Simulation summary

Sn2Ta (space group P6_222, #180), (0001) slab, 9.8 Å thick film
functional: r2SCAN+SOC
density of electronic states g(E) within roughly 0.2 eV on either side of the Fermi level: 0.790 states/eV per atom